## PbCd2STe2 (P3m1), (11-20) surface, 11.7 Å film
HSE06 results
VBM depth below vacuum: 5.43 eV

## orthorhombic TiHfMgO₅ (Cmc2₁)
HSE06 results
remark: doubtful: it includes the strain energy of another functional's geometry
mixing energy relative to MgTi₂O₅ and MgHf₂O₅ in the Cmcm structure: 11.95 meV/atom

## monoclinic Nb₄TaSe₂S₂ (C2/m)
r²SCAN results
density of electronic states g(E) within roughly 0.4 eV on either side of the Fermi level: 0.492 states/eV per atom

## cubic SnNi₂Ti (Fm3̄m), (110) facet, slab thickness = 6.4 Å
PBEsol results
density of electronic states g(E) within roughly 0.2 eV on either side of the Fermi level: 0.992 states/eV per atom

## Ni6In2C (P4/mmm), neutral Ni vacancy (13-fold site), 36-atom cell, from the pure elements
r²SCAN results
formation energy E_f: 1.02 eV

## orthorhombic ZnCa₃ (Pnma), (100) facet, slab thickness = 7.9 Å
N12 results
density of electronic states g(E) within roughly 0.2 eV on either side of the Fermi level: 1.116 states/eV per atom

## tetragonal Rh₂UGe₂ (P4/nmm), (100) facet, slab thickness = 6.2 Å
PBEsol results
remark: not the ground state; doubtful: the cell's symmetry or starting geometry may have kept it from a lower structure
work function φ: 4.15 eV

## CaHgBr2 (R-3m), (11-20) surface, 6.2 Å film
r2SCAN+SOC results
electron affinity: 2.02 eV

## L12 Pd₃Fe, (311) facet, slab thickness = 3.5 Å
HSE03 results
remark: doubtful: the cells may be in different spin or electronic states, so their differences needn't come from the stated change
density of electronic states g(E) within roughly 0.2 eV on either side of the Fermi level: 0.421 states/eV per atom
spin polarization near the Fermi level: -31.12 %
maximum local spin moment: 3.725 μ_B

## orthorhombic ZnSr (Pnma)
r²SCAN results
lattice parameter along the a axis: 8.839 Å
b lattice parameter: 4.575 Å
unit cell dimension c: 6.220 Å
crystallographic density D_x: 4.040 g/cm3
mean nearest-neighbor separation: 2.927 Å
minimum distance between any two atoms: 2.571 Å

## tetragonal In₃Hg₂Li₃S₈ (P4̄)
HLE16 results
m_h* (harmonic average over directions): 0.930 m0

## tetragonal Sn₅Mo (I4/mcm), (100) facet, slab thickness = 7.1 Å
HSEsol results
remark: doubtful
density of electronic states g(E) within roughly 0.2 eV on either side of the Fermi level: 0.387 states/eV per atom